First-principles data

Formula	Symmetry	Functional	Average electron effective mass [m₀]
CoLuH<sub>3</sub>	Cmcm	DFT-r2SCAN	0.58
HgK<sub>3</sub>F<sub>6</sub>	P2<sub>1</sub>/c	DFT-r2SCAN	14.00
Ca<sub>6</sub>Sb<sub>3</sub>P	P2<sub>1</sub>/c	r²SCAN+rVV10	0.98
AgCs<sub>6</sub>Cl<sub>5</sub>	C2/m	r²SCAN+rVV10	1.40
AuCu<sub>2</sub>Cs<sub>2</sub>I<sub>6</sub>	C2/m	r²SCAN+rVV10	0.72
Fe<sub>4</sub>CaO<sub>6</sub>	Cmcm	r²SCAN+U	13.00
Sn<sub>2</sub>NpNaCl<sub>8</sub>	P-1	r²SCAN+rVV10	44.00
CH4N2S	Pmc21	r²SCAN+rVV10	2.60
KNaGa2I4	P2/m	r²SCAN+rVV10	0.46
Sr<sub>2</sub>SiS<sub>4</sub>	P2<sub>1</sub>/m	DFT-r2SCAN	0.89
Al(NH3)2Br3	C2/m	r²SCAN+rVV10	0.39
Cs<sub>3</sub>AsCl<sub>6</sub>	P2<sub>1</sub>/c	r²SCAN+rVV10	1.80
BiTlBa	P3m1	r²SCAN+rVV10	0.24
Fr4CaMg3F12	R-3m	DFT-r2SCAN	0.40
Ta<sub>4</sub>ZnS<sub>8</sub>	F-43m	DFT-r2SCAN	0.89
PaEuBa<sub>2</sub>O<sub>6</sub>	P2<sub>1</sub>/c	DFT-r2SCAN	14.00
AlK<sub>2</sub>P<sub>2</sub>S<sub>7</sub>	C2/m	r²SCAN+rVV10	0.91
LaSrON	R3m	DFT-r2SCAN	0.63
Rb4Cd3Cl10	I4/mmm	r²SCAN+rVV10	0.46
PbCa<sub>2</sub>SrS<sub>4</sub>	Imma	r²SCAN+rVV10	0.50
C<sub>13</sub>H<sub>14</sub>ClNO<sub>2</sub>S<sub>2</sub>	P2<sub>1</sub>	r²SCAN+rVV10	11.00
YGeSbO<sub>5</sub>	Pbca	DFT-r2SCAN	0.63
BaSe<sub>2</sub>	Cm	r²SCAN+rVV10	0.55
PtDyF<sub>7</sub>	P2<sub>1</sub>/c	DFT-r2SCAN	5.70
GaAgSr<sub>2</sub>F<sub>8</sub>	C2/m	DFT-r2SCAN	0.67
TaYBa<sub>2</sub>S<sub>6</sub>	Fm-3m	r²SCAN+rVV10	0.35
Cs<sub>4</sub>TeSe	P4/mmm	r²SCAN+rVV10	0.35
C<sub>12</sub>H<sub>11</sub>ClN<sub>4</sub>O<sub>2</sub>	P-1	r²SCAN+rVV10	9.60
Na<sub>2</sub>MgPO<sub>4</sub>F	Pbcn	DFT-r2SCAN	0.52
NpCr<sub>2</sub>Rb<sub>3</sub>Se<sub>6</sub>	C2/m	r²SCAN+rVV10	2.60
Dy<sub>6</sub>SeO<sub>12</sub>	R-3	DFT-r2SCAN	1.00
AlK<sub>2</sub>RbP<sub>2</sub>	Ibam	r²SCAN+rVV10	0.27